| Compound | Space group | Case | Theory | Energy relative to the unstrained cell [meV/atom] | Mean in-plane stress, positive in tension [GPa] |
|---|---|---|---|---|---|
| ZnAuAgSiS4 | I-4 | ε_biax = +2% in the (001) plane | DFT (r2SCAN) | 3.461 | 1.347 |
| PtRhV4 | F-43m | ε_biax = +1.2% in the (001) plane | PET-OMAD-S (machine-learned potential) | 3.713 | 3.721 |